First-principles data

According to r²SCAN+rVV10, the reaction Si-N + HBr → Si-Br + H-N of one molecule with one Si-N bond in SiN:H (Si-rich, amorphous, H content 13 at.%, model Si52N56H16) (at one 1.78 Å bond selected for its low-energy transition state, attacked Si coordinated to 3 N and 1 Si, leaving N to 3 Si at 103° and 113° to that bond) (remark: this method missed its lab check on reaction energies; the glass is a bond-switching model; the attacked bond doesn't fully break) has a product-state energy with the free molecule plus empty glass as the zero of energy (negative = more stable) of -0.71 eV.

According to DFT (r2SCAN), one extra Pt atom in cobalt disilicide in Fm-3m, #225 (on a Co site, having kicked out the Co atom) (remark: probably only metastable against splitting into two defects) has a displacement of the Pt atom from the nearest ideal Co lattice site of 0.03 angstrom.

At the rev-vdW-DF2 level, the reaction Hf(CH3O)(MeCp)* → Hf(CH3O)* + (MeCp)* on Si-terminated HfSi(210) (axes b < c < a) (remark: this method puts whole depositions too far uphill) shows a reaction energy relative to isolated adsorbed species, without coadsorbate interactions of 1.54 eV.

According to r²SCAN+rVV10, polar orthorhombic (Pca21) ZrO2 with Sc on 6.25% of the cation sites and H on 3.12% of the anion sites (unstressed, disorder represented by a single Zr30Sc2O62H2 quasirandom cell) has an effective coordination of Sc atoms of 6.9, a d_mean(Sc), bond length of 2.154 angstrom, an effective coordination of Zr atoms of 6.7, a d_mean(Zr), bond length of 2.144 angstrom, an effective coordination of O atoms of 3.4 and a d_mean(O), bond length of 2.142 angstrom.

According to r²SCAN+rVV10//rev-vdW-DF2, the reaction Ru(dmbd)(CO)3* → Ru(CH3C(CH2)C(CH2)CH2)(CO)3* + H* on Ru(10-15) precovered with 11.8 H per nm² (1.69 nm² cell, dmbd: 2,3-dimethylbutadiene) (remark: the same calculation in rev-vdW-DF2 missed its lab check on clean surfaces' barriers; the clean surface was searched harder than the layer; it binds differently on the clean surface) has a coverage-induced shift of the transition-state energy from its clean-surface value, both relative to the gas phase of 3.35 eV.

According to DFT (r2SCAN), Bi on Al's site in luzonite Ga3AlAs4 in P-43m (an ordered alloy) has a number of unpaired electrons in the +2 charge state of 0.0, a number of unpaired electrons in the +1 charge state of 1, a number of unpaired electrons in the 0 charge state of 0.0 and an on-site magnetic moment of Bi in the +1 charge state, integrated over the PAW sphere of -0.01 μ_B.

At the LAK ΔSCF on r²SCAN geometries level, an O atom (neighbours Zn at 1.86 Å (which has 4 O), Ga at 2.01 Å (5 O), Zn at 2.02 Å (4 O), Zn at 2.36 Å (4 O); 2.51 Å from the defect) at interstitial H (charge -1; as H on metal; nearest metals Zn at 1.6 Å, Zn at 1.7 Å, Zn at 2.8 Å, Zn at 2.8 Å and Ga at 3.0 Å) in non-crystalline In–Ga–Zn oxide with [In]:[Ga]:[Zn] = 2:1:3 (remark: not checked against measurements; a learned potential made the glass; usually not the lowest form at this charge; without the cell's charged background, about 0.2 eV higher per unit of positive charge) shows an O 1s core-level binding energy shift relative to the O average in the defect-free film of -0.29 eV.

At the hybrid DFT (HSE06) level, Rh on Hf's site in monoclinic HfO2 in P21/c (charge +1, spin 1, about C1 symmetry, nucleus: Rh with 6 O at 1.84 to 2.14 Å, part of the defect and with the most spin) (remark: transition-metal guests' couplings missed their lab check; the orbital term is left out, and may be large) shows a Fermi contact hyperfine coupling of ¹⁰³Rh of 38.2 MHz and an anisotropic ¹⁰³Rh hyperfine constant b (A∥ = a + 2b) of -10.9 MHz.

According to optB88-vdW on rev-vdW-DF2 geometries, an ordered monolayer of the carboxylic acid C12H24O3 (R-COOH → RCOO* + ½ H2, R = 11-hydroxyundecyl) on clean RuAl(110) surface (molecular coverage 5.32 nm⁻², 2 per periodic cell) (remark: this kind of calculation missed its lab check; r2SCAN+rVV10's magnetism here may be an artefact; such changes were mostly too negative; noisy by about 0.05 eV) has a work-function modification Δϕ due to the coating of -0.74 eV.

According to r²SCAN+rVV10, a free-standing (100) film of 6 cation layers cut from rutile (P42/mnm) GeO2 (2×2 cell, with 3 H2O taken up on each face per 51 Å² cell) (remark: not checked against measurements) has a 0 K formation energy E_f relative to bulk rutile (P42/mnm) and H2O(g) of 58.9 meV per cation.

At the HSE06 on r²SCAN geometries level, an O atom (neighbours Zn at 1.94 Å (which has 4 O), Zn at 1.96 Å (3 O), Zn at 1.99 Å (4 O), Zn at 1.99 Å (4 O); 2.91 Å from the defect) at an O vacancy holding one H (charge 0; as H on metal; the missing O was bonded to 4 Zn; nearest metals Zn at 2.0 Å, Zn at 2.0 Å, Zn at 2.1 Å, Zn at 2.3 Å and Zn at 3.5 Å) in amorphous Ga-Zn-O with Ga:Zn = 1:5 (remark: a learned potential made the glass; it may ionize in a larger cell; this form is never the stable one in HSE06) shows a s-orbital spin population in the atom's PAW sphere of 0.006 electrons and a p-projected spin density integrated over the atomic PAW sphere of 0.029 electrons.

At the rev-vdW-DF2 level, Ni(CO)4 on Si-terminated NiSi2(111) with a preadsorbed CO density of 5.2 × 10¹⁴ cm⁻² (A = 1.15 nm²) shows a r(Ni–C) within the adsorbate of 1.81 angstrom and a r(C–O) within the adsorbate of 1.15 angstrom.

At the DFT (r2SCAN) level, an O atom (bonded to 1 In and 2 Ga; 3.88 Å from the defect) at an O vacancy (charge +2; the missing O was bonded to 1 In and 2 Ga; nearest metals Ga at 2.1 Å, Ga at 2.2 Å, In at 2.8 Å, In at 3.4 Å and In at 3.5 Å) in non-crystalline In–Ga–Zn oxide with [In]:[Ga]:[Zn] = 3:1:1 (remark: such values missed their lab check; a learned potential made the glass) shows a C_Q (e²qQ/h) of ¹⁷O of 4.33 MHz and an EFG tensor asymmetry of 0.62.

According to RPBE on rescaled r²SCAN geometries, an added nitrogen atom in amorphous TaC (one structural model, bottleneck (highest saddle) of the easiest percolating pathway, distances to Ta: 1.91, 1.98, 2.00 Å, zero-point energy neglected) (remark: not checked against measurements; the glass itself settled at a site, which makes this unsure; a cell of the glass isn't fully settled; the settled glass's own saddles weren't calculated, which makes the barrier unsure; a most stable site has a host atom moved to another place, and a lower one may have been missed; the chain of hops may not join up in DFT; for H in metallic glasses such barriers are mostly above the measured ones; a learned potential made the glass) has an activation barrier for diffusion of 3.85 eV.

At the harmonic transition-state theory on optB88-vdW//rev-vdW-DF2 level, the reaction Si2H6* + F* → SiH3SiH2* + HF* on Mo(321) precovered with 10.8 F per nm² (1.11 nm² cell) (remark: the same calculation in rev-vdW-DF2 missed its lab check on clean surfaces' barriers; an adsorbate has partly split; an adsorbed state may be short-lived; it may split as it lands; the barrier may be far too high, as the path may not begin at the reactant's lowest pose) shows a log10 of the forward reaction rate per site in s⁻¹ at unit coverages and 200 °C of -5.7, a log10 of the forward reaction rate per site in s⁻¹ at unit coverages and 300 °C of -2.0 and a log10 of the forward reaction rate per site in s⁻¹ at unit coverages and 400 °C of 0.7.

According to LAK ΔSCF on r²SCAN geometries, a Ga atom (neighbours O at 1.82, 1.88 and 1.88 Å; H at 1.59 Å; nearest metal Zn at 2.82 Å; 1.59 Å from the defect) at interstitial H (charge -1; as H on metal; nearest metals Ga at 1.6 Å, Zn at 1.7 Å, Zn at 2.8 Å, Ga at 3.1 Å and Zn at 3.4 Å) in amorphous Ga-Zn oxide (Ga:Zn = 1:2) (remark: not checked against measurements; a learned potential made the glass; usually not the lowest form at this charge; includes a lasting rearrangement of the glass; without the cell's charged background, about 0.2 eV higher per unit of positive charge) has a Ga 2p core-level binding energy shift relative to the Ga average in the defect-free film of -0.07 eV.